Calculated properties

crystal	space group	functional	remark	energy of mixing from Ag2SnS2Te and Au2SnS2Te in the Cmc21 structure [meV/atom]
Ag3AuSn2S4Te2	P1	PET-OMAD-S+D3(BJ) (machine-learned potential)	doubtful: the cell and its end members may not have kept one structure	3.247
AgAuSnS2Te	Cc	DFT-HSE06	doubtful: it includes the strain energy of another functional's geometry	9.967
AgAu3Sn2S4Te2	P1, no. 1	DFT-HSE06	doubtful: it includes the strain energy of another functional's geometry	41.16